First-principles data

Ni2Ti2Sb (P4/mbm, #127) by r²SCAN -> plasma frequency 2.85 eV, rms Fermi velocity 3.22 ×10⁵ m/s, resistivity times mean free path 20.8 ×10⁻¹⁶ Ω m², lowest plasma frequency 2.06 eV, highest plasma frequency 3.98 eV, resistivity times mean free path along best axis 11.4 ×10⁻¹⁶ Ω m²
Ga4Pt2Sr3 (C2/m, #12) by r²SCAN -> plasma frequency 3.53 eV, rms Fermi velocity 4.74 ×10⁵ m/s, resistivity times mean free path 20.6 ×10⁻¹⁶ Ω m², lowest plasma frequency 2.12 eV, highest plasma frequency 4.78 eV, resistivity times mean free path along best axis 11.7 ×10⁻¹⁶ Ω m²